First-principles data

Crystal  Space group  Method  Result
SrAlSiH  P3m1  strained cells' levels (r²SCAN, without spin-orbit coupling)  deformation potential constant E1 for electrons 2.1 eV
technetium gallium germanide Tc2Ga3Ge3  P2_1/c  PBEsol  atomic volume 18 Å³/atom
scandium indium sulfide ScInS2  R-3m  r²SCAN  lowest hole effective mass in any crystal direction 0.14 m₀; maximum eigenvalue of the hole effective-mass tensor 0.67 m₀; energy separation to the next band at the valence band maximum 1.51 eV; smallest splitting between the lowest and next conduction bands near the conduction band minimum 0.26 eV; minimum vertical separation between the two highest valence bands near the VBM (r2SCAN) 1.41 eV
bismuth scandium oxide BiScO3  R-3c  the learned potential PET-MAD, at its own relaxed structure and not DFT's  volume after relaxation with a machine-learning potential only 13.12 Å³/atom; ΔEf (MLIP-only relaxation) -2.474 eV atom⁻¹; energy above hull after MLIP-only relaxation 106 meV atom⁻¹
mercury titanium oxide HgTiO3  R3c  r²SCAN  high-frequency dielectric constant 7.06
CaMg2Ag intermetallic  Cmcm  r²SCAN  ΔEf -0.2 eV atom⁻¹
scandium zirconium oxide Sc2ZrO5  P-1  a learned potential, harmonic, on a structure that the potential relaxed and DFT didn't  lowest zone-center optical phonon frequency (MLIP, imaginary shown as negative) 118 cm⁻¹; MLIP highest zone-center phonon frequency without the non-analytical correction 741 cm⁻¹; phonon ω_min over cell-doubling q (ML potential, < 0 if imaginary) 71 cm⁻¹; MLIP minimum phonon frequency ω_min (negative if imaginary, otherwise 0) 0 cm⁻¹; MLIP maximum phonon frequency 814 cm⁻¹; mean phonon frequency ⟨ω⟩ (MLIP) 386 cm⁻¹
Cs2S2O3·H2O  C2/m  r²SCAN+rVV10  ΔEf -1.5 eV atom⁻¹